Crystal & Space group & System & Method & Remark & Result \\
\hline
amorphous Si$_{40}$O$_{40}$N$_{18}$C$_{10}$H$_{14}$ cell representing SiOCN with 11 at.% H & - & reaction Si-N + CH3OH → Si-OCH3 + H-N of one molecule with one Si-N bond, one typical scissile bond of 1.78 Å, first coordination shell of the attacked Si: 1 O, 2 N, 1 C, of the leaving N: 3 Si at 109° and 126° from the bond & rev-vdW-DF2 on r2SCAN+rVV10 geometries & not checked against measurements; the glass is a bond-switching model & E(pre-reaction complex) − E(empty glass) − E(free molecule) -0.06 eV \\
Ta (elemental tantalum) & Im$\bar{3}$m & B–vacancy complex & RPBE on rescaled r2SCAN geometries & not checked against measurements & log10 of the vacancy-to-host-atom ratio at which half of the boron is trapped at 100 °C -15.9; log10 of the vacancy-to-host-atom ratio at which half of the boron is trapped at 400 °C -9.5; log10 of the vacancy-to-host-atom ratio at which half of the boron is trapped at 800 °C -6.6 \\
the reaction Ru(acac)2(CO)2* → Ru(acac)(CO)2* + acac* on Al-terminated RuAl(100) precovered with 2.5 CH3 per nm² & - & 1.61 nm² cell, acac: acetylacetonate & rev-vdW-DF2 & this method missed its lab check on clean surfaces' barriers & intrinsic activation energy of the surface step, from the adsorbed reactant 0.91 eV \\
theta-Al2O3 & C2/m & F on O's site next to interstitial H, charge -1, spin 1/2, on the O site with 3 Al at a mean 1.83 Å, about C1 symmetry, nucleus: Al with 4 O at 1.78 to 1.83 Å, 2.61 Å from the atom with the most spin & hybrid DFT (HSE06) & this charge is never the stable one; the isotropic part lacks core polarization & smallest-magnitude principal component of A(²⁷Al) 168 MHz; intermediate-magnitude principal value of the ²⁷Al hyperfine tensor 168 MHz; ²⁷Al principal hyperfine constant A$_{ii}$ (largest in magnitude) 213 MHz \\